| Formula | Case | Method | Remark | O 1s XPS binding energy shift (initial-state approximation) referenced to the mean of all O sites in the defect-free film [eV] | ΔEB(O 1s, initial state) with respect to the same site in the defect-free cell [eV] |
|---|---|---|---|---|---|
| amorphous InGaZnO₄ | O atom (bonded to 1 In and 2 Ga; 2.62 Å from the defect) at an O vacancy holding one H (charge -1; as H on metal; the missing O was bonded to 1 In, 1 Ga and 2 Zn; nearest metals Ga at 2.0 Å, In at 2.1 Å, Zn at 2.3 Å, Zn at 2.4 Å and In at 3.6 Å) | DFT-r2SCAN | not checked against measurements; a learned potential made the glass; it may ionize in a larger cell; metals trap two of the electrons, and in HSE06 such forms are almost never as stable as charge +1; without the cell's charged background, about 0.2 eV higher per unit of positive charge; with the core hole its sign may differ | 0.25 | 0.00 |